Calculated properties

Q: What does PBE0-D3(BJ) give for the gas-phase reaction ScCl2I → ScCl2 + I?
A: The r(Sc-I), leaving ligand, reactant geometry is 2.646 Å, the total Mayer-Wiberg bond order to the leaving ligand is 1.00, the relaxed force constant of the dissociating bond is 151 N/m, the atoms-in-molecules (AIM) charge on the leaving ligand in the reactant is -0.62 e and the bond snapping energy (electronic, unrelaxed fragments) is 383 kJ mol⁻¹.